At the r²SCAN+rVV10 level, the reaction O-H* + ZnEt2 → O-ZnEt* + C2H6 (first ligand exchange) on tetragonal α-cristobalite SiO2(101), 2.4 OSiMe3 nm⁻² plus 2.4 OH nm⁻² (1.63 nm² surface cell) shows a calculated HOMO–LUMO gap of the thin slab before reaction (including surface states) of 5.92 eV, a calculated thin-slab band gap including surface states at the transition state of 5.08 eV and a calculated electronic gap of the thin slab model with its surface states following the reaction and release of any volatile product of 5.57 eV.
At the DFT-r2SCAN level, the Si_Al–Y_Al pair in alpha-alumina [R-3c] (charge +1, atom: Y with 9 O at 2.05 to 2.99 Å, part of the defect) shows an Y Bader charge q (ground state) of 2.17 e.
At the DFT-HSE06 level, a polar-face SiO2/4H-SiC structure with one Si atom near the interface replaced by Sb (in 4H-SiC at a depth of 1.3 Å from its C-face (000-1) interface with SiO2 (no. 2), 4 C in the site's first shell) (remark: one site in one model) shows a net spin polarization N↑ − N↓ in charge state +1 of 0.00 μ_B, a nearest-neighbour distance of the Sb atom (Sb–C), q = +1 of 2.045 Å and an intrinsic atomic orbital charge, Sb atom, q = +1 of 1.46 e.
According to HSE06 ΔSCF on r²SCAN+rVV10 geometries, a C atom (in C8H21N2Si; bonded to 2 H, N and C; one of 4 alike) of reacted SiH2(NEt2)2 (split into C8H21N2Si (on Cu and O) and H (on Cu)) on clean Cu2O(111) (surface coverage 0.81 nm⁻²) (remark: not checked against measurements; another termination may be more stable; the surface is metastable, as it has a lower form; includes a rearrangement of the slab; other products may be lower) has a ΔBE C 1s vs. C bonded to 2 H, N and C in SiH2(NEt2)2(g) of 0.56 eV.
According to LAK on r²SCAN geometries, an O atom (bonded to 1 In and 2 Ga; 2.60 Å from the defect) at an O vacancy with one H 4.3 Å away (charge -1; as H on metal; the missing O was bonded to 1 In and 2 Ga; the metals nearest to the vacant site are Ga at 1.6 Å, Ga at 1.7 Å, In at 1.8 Å, Ga at 2.7 Å and Ga at 4.2 Å) in amorphous In-Ga mixed oxide with a molar In-to-Ga ratio of 1:1 (remark: such values missed their lab check; a learned potential made the glass; metals trap two of the electrons, and in HSE06 such forms are almost never as stable as charge +1) has a ¹⁷O QCC (C_Q) of 4.22 MHz.
According to LAK ΔSCF on r²SCAN geometries, an In atom (neighbours O at 2.10, 2.11, 2.23 and 2.51 Å; H at 1.79 Å; nearest metal In at 3.30 Å; 1.79 Å from the defect) at interstitial H (charge -1; as H on metal; nearest metals In at 1.8 Å, Ga at 2.3 Å, In at 2.9 Å, In at 2.9 Å and In at 3.7 Å) in In-Ga-Zn oxide (amorphous, 10:1:1 metal atomic ratio) (remark: not checked against measurements; a learned potential made the glass; usually not the lowest form at this charge; without the cell's charged background, about 0.2 eV higher per unit of positive charge) has a ΔBE(In 3d) relative to the In mean in the defect-free film of -0.33 eV.
At the one-shot HSE06 on r²SCAN+rVV10 orbitals and geometries level, a vacuum-separated Hf0.5Zr0.5O2 (001) slab containing 6 cation planes and constructed from the antipolar orthorhombic structure (space group Pbca) (indexed on a 10.0 × 5.2 × 5.1 Å cell, Hf and Zr in alternate planes, bare, doped with 1 Ge for Hf per 53 Å² cell, dopants in the outermost cation layer) (remark: not checked against measurements) shows a solution energy (rutile GeO2 consumed, monoclinic HfO2 formed) of -0.448 eV per Ge.
According to ωB97M-V//ωB97X-D3(BJ), gaseous Mo(SiH3O)(acac)2(OH) (acac: acetylacetonate) (remark: the singlet is spin-contaminated, so the true gap may be twice this) has an ES − ET of 34.8 kJ/mol.